Simulation summary

single Cl atom adsorbed on the S side of free-standing 2H Janus WSSe monolayer; rev-vdW-DF2 (remark: not checked against measurements); binding energy of the free neutral atom to the sheet (positive if bound) 0.99 eV
rutile GeO2, Pd on the Ge site (Pd_Ge); DD-RSH-CAM (remark: this charge state isn't settled); distance between Pd and its nearest neighbor O in the +2 charge state 1.88 Å; Pd dopant offset from the lattice site at q = +2 0.18 Å